Calculated properties

Crystal & Space group & System & Functional & Remark & Result \\
\hline
β-Si3N4 & P63/m & H on N's site, 2c (on the threefold axis) N site, neutral, H relaxed off the site, 1e20 defects/cm³, averaged over directions & PBEsol (partly with r2SCAN force constants) + T-matrix and Boltzmann transport & the same calculation in r2SCAN missed its lab check; this method makes the pure crystal's conductivity far too high; rough, as an atom is too loosely held to be harmonic & phonon thermal conductivity k_ph at 300 K for a Casimir length of 20 nm 16.5 W m-1 K-1; phonon thermal conductivity k_ph at 300 K for a Casimir length of 100 nm 29.4 W m-1 K-1; phonon thermal conductivity k_ph at 300 K for a Casimir length of 1000 nm 44.2 W m-1 K-1 \\
otherwise H-passivated (110) surface of Si & - & band of the bend of SiH bonded to three Si (4 modes per cell) at the reacting site before the step SiH3* → SiH* + H2(g) (at two bonded surface atoms (Ge-SiH3 and Ge-H)), cell area 1.3 nm² & PBEsol & - & intensity-weighted centroid of the harmonic frequencies 589 cm⁻¹ \\